compound & symmetry & case & method & remark & result \\
\hline
BaCl2 & Pnma, orthorhombic & (100)-plane biaxial strain: -0.75% & MACE-MPA-0 (machine-learned potential) & - & total energy per atom referenced to zero strain 0.513 meV atom⁻¹; mean biaxial stress (tension positive) -0.362 GPa \\
GaAlB2N4 & P3m1, trigonal & (0001)-plane biaxial strain: -4.5% & PBEsol & - & total energy per atom referenced to zero strain 67.91 meV atom⁻¹; mean biaxial stress (tension positive) -31.13 GPa \\
ZrSb2 & Fddd, orthorhombic & (100)-plane biaxial strain: -1.5% & PBE & doubtful & total energy per atom referenced to zero strain 5.779 meV atom⁻¹ \\
O3-NaScO2 & R-3m, rhombohedral & (0001)-plane biaxial strain: +4.5% & PBEsol & - & total energy per atom referenced to zero strain 42.95 meV atom⁻¹; mean biaxial stress (tension positive) 12.52 GPa \\
GaAlN2 & P3m1, trigonal & (0001)-plane biaxial strain: -1% & PBEsol & - & total energy per atom referenced to zero strain 3.226 meV atom⁻¹; mean biaxial stress (tension positive) -4.632 GPa \\
Cd2Zn2S3Se & P3m1 & +1% biaxial strain in the (0001) plane & PBEsol & - & total energy per atom referenced to zero strain 1.526 meV atom⁻¹; mean biaxial stress (tension positive) 1.070 GPa \\
Cu2InAlO4 & C2/m, monoclinic & +1% biaxial strain parallel to (001), zero out-of-plane strain & SevenNet-0 (machine-learned potential) & - & total energy per atom referenced to zero strain 2.761 meV atom⁻¹; mean biaxial stress (tension positive) 3.538 GPa \\
Sn4S5Se3 & Cm, monoclinic & [010] axis strained uniaxially by -3.6% & PET-OMat-S (machine-learned potential) & - & total energy per atom referenced to zero strain 6.906 meV atom⁻¹; uniaxial normal stress (compression negative) -2.543 GPa \\
layered hexagonal ScN & - & [0001] axis strained uniaxially by -1% & PBEsol0 & doubtful: it includes the strain energy of another functional's geometry & total energy per atom referenced to zero strain 0.765 meV atom⁻¹ \\
Zn4SnGeSi2N8 & P1, triclinic & (001)-plane biaxial strain: -2% & PBE & - & total energy per atom referenced to zero strain 9.920 meV atom⁻¹; mean biaxial stress (tension positive) -6.773 GPa \\
Cu2ZnSnS3Se & P1, triclinic & [010] axis strained uniaxially by +3.6% & PBEsol & - & total energy per atom referenced to zero strain 4.045 meV atom⁻¹; uniaxial normal stress (compression negative) 1.882 GPa \\
CdZnSe2 & R3m, rhombohedral & (0001)-plane biaxial strain: +1.5% & Stillinger-Weber (force field) & - & total energy per atom referenced to zero strain 4.512 meV atom⁻¹; mean biaxial stress (tension positive) 1.892 GPa \\
Ti2SeS & Imm2, orthorhombic & +1.5% biaxial strain parallel to (100), zero out-of-plane strain & PET-OMAD-S (machine-learned potential) & - & total energy per atom referenced to zero strain 7.081 meV atom⁻¹; mean biaxial stress (tension positive) 4.775 GPa \\
Zn4S3O & P3m1, trigonal & (0001)-plane biaxial strain: -1% & MACE-MPA-0 (machine-learned potential) & - & total energy per atom referenced to zero strain 1.670 meV atom⁻¹; mean biaxial stress (tension positive) -1.497 GPa \\
In3Ga5N4As4 & P3m1, trigonal & [1-100] axis strained uniaxially by +0.75% & PBE & - & total energy per atom referenced to zero strain 0.274 meV atom⁻¹; uniaxial normal stress (compression negative) 0.627 GPa \\
B2 MgAg & Pm-3m & +1.5% biaxial strain in the (001) plane & EAM (force field) & - & total energy per atom referenced to zero strain -0.158 meV atom⁻¹; mean biaxial stress (tension positive) -0.046 GPa \\